Calculated properties

- In-Ga-Zn oxide (amorphous, 1:3:2 metal atomic ratio), In atom (neighbours O at 2.11, 2.15, 2.15, 2.19 and 2.25 Å; H at 2.17 Å; nearest metal Ga at 2.99 Å; 2.17 Å from the defect) at interstitial H (charge 0; as H on metal; nearest metals Zn at 1.9 Å, In at 2.2 Å, Ga at 2.2 Å, Ga at 3.1 Å and Ga at 3.3 Å): DFT-r2SCAN (remark: a learned potential made the glass; the structure isn't a minimum in HSE06; this method's Ga and In couplings were 30 to 70% too small in two measured radicals; the isotropic part lacks core polarization; this form is never the stable one in HSE06) isotropic ¹¹⁵In hyperfine coupling -214 MHz, principal ¹¹⁵In hyperfine value (smallest in size) -209 MHz, principal ¹¹⁵In hyperfine value (middle in size) -215 MHz, principal ¹¹⁵In hyperfine value (largest in size) -220 MHz
- In-Ga-Zn oxide (amorphous, 3:1:1 metal atomic ratio), In atom (neighbours O at 2.09, 2.09, 2.10, 2.16 and 2.21 Å; nearest metal Zn at 3.09 Å; 4.26 Å from the defect) at an O vacancy holding one H (charge 0; as H on metal; the missing O was bonded to 2 In, 1 Ga and 1 Zn; nearest metals In at 2.0 Å, In at 2.1 Å, In at 2.5 Å, Zn at 2.6 Å and Ga at 3.2 Å): DFT-r2SCAN (remark: not checked against measurements; a learned potential made the glass; this method's Ga and In couplings were 30 to 70% too small in two measured radicals; the isotropic part lacks core polarization; this form is never the stable one in HSE06) isotropic ¹¹⁵In hyperfine coupling 42.5 MHz, principal ¹¹⁵In hyperfine value (smallest in size) 40.9 MHz, principal ¹¹⁵In hyperfine value (middle in size) 41.2 MHz, principal ¹¹⁵In hyperfine value (largest in size) 45.4 MHz
- amorphous In-Ga-Zn oxide (In:Ga:Zn = 10:1:1), In atom (neighbours O at 2.09, 2.11 and 2.27 Å; nearest metal In at 3.20 Å; 2.19 Å from the defect) with the most spin in its sphere at an O vacancy (charge +1; the missing O was bonded to 3 In and 1 Zn; nearest metals In at 2.2 Å, In at 2.2 Å, Zn at 2.7 Å, In at 2.8 Å and Zn at 3.7 Å): HSE06 on r²SCAN geometries (remark: not checked against measurements; a learned potential made the glass; this method's Ga and In couplings were 30 to 70% too small in two measured radicals; the isotropic part lacks core polarization; this form is never the stable one in HSE06) isotropic ¹¹⁵In hyperfine coupling 4819 MHz, principal ¹¹⁵In hyperfine value (smallest in size) 4726 MHz, principal ¹¹⁵In hyperfine value (middle in size) 4730 MHz, principal ¹¹⁵In hyperfine value (largest in size) 5002 MHz
- In-Ga-Zn oxide (amorphous, 2:1:2 metal atomic ratio), In atom (neighbours O at 2.09, 2.12, 2.20, 2.21 and 2.25 Å; nearest metal In at 3.09 Å; 2.49 Å from the defect) at an O vacancy holding two H (charge +1; as two H on metals; the missing O was bonded to 3 In and 1 Zn; nearest metals In at 2.0 Å, Zn at 2.1 Å, In at 2.3 Å, In at 2.5 Å and Zn at 3.6 Å): LAK on r²SCAN geometries (remark: a learned potential made the glass; the structure isn't a minimum in HSE06; the isotropic part lacks core polarization; this form is never the stable one in HSE06) isotropic ¹¹⁵In hyperfine coupling -55.1 MHz, principal ¹¹⁵In hyperfine value (smallest in size) -50.0 MHz, principal ¹¹⁵In hyperfine value (middle in size) -56.5 MHz, principal ¹¹⁵In hyperfine value (largest in size) -58.7 MHz
- low-density a-InGaZnO4 (ρ = 5.24 g/cm³), In atom (neighbours O at 2.06, 2.16, 2.18, 2.19, 2.24 and 2.28 Å; nearest metal Zn at 3.01 Å; 4.04 Å from the defect) at an O vacancy (charge +1; the missing O was bonded to 1 Ga and 2 Zn; nearest metals Ga at 1.5 Å, Zn at 1.8 Å, Zn at 2.1 Å, Zn at 3.4 Å and Ga at 3.6 Å): HSE06 on r²SCAN geometries (remark: not checked against measurements; a learned potential made the glass; this method's Ga and In couplings were 30 to 70% too small in two measured radicals; the isotropic part lacks core polarization; this form is never the stable one in HSE06) isotropic ¹¹⁵In hyperfine coupling 74.4 MHz, principal ¹¹⁵In hyperfine value (smallest in size) 70.5 MHz, principal ¹¹⁵In hyperfine value (middle in size) 70.9 MHz, principal ¹¹⁵In hyperfine value (largest in size) 81.7 MHz
- In-Ga-Zn oxide (amorphous, 5:1:3 metal atomic ratio), In atom (neighbours O at 2.07, 2.13, 2.20, 2.24 and 2.29 Å; H at 1.96 Å; nearest metal Zn at 3.02 Å; 1.96 Å from the defect) at interstitial H (charge 0; as H on metal; nearest metals Zn at 1.8 Å, In at 2.0 Å, In at 2.7 Å, Zn at 2.9 Å and Zn at 3.6 Å): DFT-r2SCAN (remark: a learned potential made the glass; the structure isn't a minimum in HSE06; this method's Ga and In couplings were 30 to 70% too small in two measured radicals; the isotropic part lacks core polarization; this form is never the stable one in HSE06) isotropic ¹¹⁵In hyperfine coupling -75.0 MHz, principal ¹¹⁵In hyperfine value (smallest in size) -32.0 MHz, principal ¹¹⁵In hyperfine value (middle in size) -94.0 MHz, principal ¹¹⁵In hyperfine value (largest in size) -98.0 MHz
- In-Ga-Zn oxide (amorphous, 1:4:1 metal atomic ratio), In atom (neighbours O at 2.09, 2.09, 2.14, 2.25 and 2.41 Å; nearest metal Ga at 3.13 Å; 4.89 Å from the defect) at an O vacancy (charge +1; the missing O was bonded to 3 Ga; nearest metals Ga at 1.8 Å, Ga at 2.0 Å, Ga at 2.2 Å, Zn at 2.9 Å and Ga at 2.9 Å): LAK on r²SCAN geometries (remark: not checked against measurements; a learned potential made the glass; it may ionize in a larger cell; the isotropic part lacks core polarization; this form is never the stable one in HSE06) isotropic ¹¹⁵In hyperfine coupling 79.0 MHz, principal ¹¹⁵In hyperfine value (smallest in size) 78.0 MHz, principal ¹¹⁵In hyperfine value (middle in size) 78.0 MHz, principal ¹¹⁵In hyperfine value (largest in size) 80.0 MHz
- In-Ga-Zn oxide (amorphous, 3:2:1 metal atomic ratio), In atom (neighbours O at 2.10, 2.15, 2.16, 2.21, 2.24 and 2.28 Å; nearest metal Ga at 2.99 Å; 3.65 Å from the defect) at an O vacancy (charge +1; the missing O was bonded to 1 In, 1 Ga and 1 Zn; nearest metals Zn at 2.1 Å, In at 2.4 Å, Ga at 2.4 Å, Ga at 2.6 Å and Zn at 3.2 Å): DFT-r2SCAN (remark: not checked against measurements; a learned potential made the glass; this method's Ga and In couplings were 30 to 70% too small in two measured radicals; the isotropic part lacks core polarization; this form is never the stable one in HSE06) isotropic ¹¹⁵In hyperfine coupling 48.9 MHz, principal ¹¹⁵In hyperfine value (smallest in size) 47.8 MHz, principal ¹¹⁵In hyperfine value (middle in size) 48.2 MHz, principal ¹¹⁵In hyperfine value (largest in size) 50.7 MHz
- amorphous In-Ga-Zn oxide (In:Ga:Zn = 1:1:2), In atom (neighbours O at 2.07, 2.08, 2.14 and 2.15 Å; nearest metal In at 3.00 Å; 2.8 Å from the defect) at an O vacancy holding one H (charge 0; as H on metal; the missing O was bonded to 3 In and 1 Zn; nearest metals Zn at 1.9 Å, In at 2.2 Å, In at 2.8 Å, In at 3.4 Å and Zn at 3.8 Å): DFT-r2SCAN (remark: not checked against measurements; a learned potential made the glass; this method's Ga and In couplings were 30 to 70% too small in two measured radicals; the isotropic part lacks core polarization; this form is never the stable one in HSE06) isotropic ¹¹⁵In hyperfine coupling 255 MHz, principal ¹¹⁵In hyperfine value (smallest in size) 224 MHz, principal ¹¹⁵In hyperfine value (middle in size) 226 MHz, principal ¹¹⁵In hyperfine value (largest in size) 314 MHz
- In-Ga-Zn oxide (amorphous, 2:3:1 metal atomic ratio), In atom (neighbours O at 2.08, 2.09, 2.16 and 2.22 Å; nearest metal Ga at 2.95 Å; 2.04 Å from the defect) with the most spin in its sphere at an O vacancy (charge +1; the missing O was bonded to 3 In; nearest metals In at 2.0 Å, In at 2.1 Å, In at 2.5 Å, Zn at 3.4 Å and Ga at 3.5 Å): HSE06 on r²SCAN geometries (remark: not checked against measurements; a learned potential made the glass; this method's Ga and In couplings were 30 to 70% too small in two measured radicals; the isotropic part lacks core polarization; this form is never the stable one in HSE06) isotropic ¹¹⁵In hyperfine coupling 2697 MHz, principal ¹¹⁵In hyperfine value (smallest in size) 2630 MHz, principal ¹¹⁵In hyperfine value (middle in size) 2632 MHz, principal ¹¹⁵In hyperfine value (largest in size) 2831 MHz
- amorphous oxide of In and Ga in the atomic ratio 1:5, In atom (neighbours O at 2.08, 2.10, 2.15, 2.23 and 2.25 Å; nearest metal Ga at 3.08 Å; 3.14 Å from the defect) at interstitial H (charge 0; as H on metal; nearest metals Ga at 2.2 Å, Ga at 2.9 Å, In at 3.1 Å, Ga at 3.3 Å and Ga at 3.3 Å): HSE06 on r²SCAN geometries (remark: a learned potential made the glass; the structure isn't a minimum in HSE06; this method's Ga and In couplings were 30 to 70% too small in two measured radicals; the isotropic part lacks core polarization; this form is never the stable one in HSE06) isotropic ¹¹⁵In hyperfine coupling -19.0 MHz, principal ¹¹⁵In hyperfine value (smallest in size) -18.5 MHz, principal ¹¹⁵In hyperfine value (middle in size) -18.8 MHz, principal ¹¹⁵In hyperfine value (largest in size) -19.6 MHz
- amorphous oxide of In and Zn in the atomic ratio 1:1, In atom (neighbours O at 2.08, 2.11, 2.16, 2.21, 2.23 and 2.51 Å; nearest metal Zn at 3.00 Å; 3.27 Å from the defect) at interstitial H (charge 0; as H on metal; nearest metals Zn at 1.8 Å, Zn at 1.8 Å, In at 2.9 Å, In at 3.0 Å and Zn at 3.2 Å): LAK on r²SCAN geometries (remark: a learned potential made the glass; the structure isn't a minimum in HSE06; the isotropic part lacks core polarization; this form is never the stable one in HSE06) isotropic ¹¹⁵In hyperfine coupling -47.5 MHz, principal ¹¹⁵In hyperfine value (smallest in size) -46.5 MHz, principal ¹¹⁵In hyperfine value (middle in size) -47.2 MHz, principal ¹¹⁵In hyperfine value (largest in size) -48.8 MHz